Simulation summary

| compound | symmetry | method | calculated band gap [eV] |
|---|---|---|---|
| SnAu<sub>4</sub>Ba<sub>2</sub>Ge<sub>3</sub> | P-4m2 | HSE | 0.0 |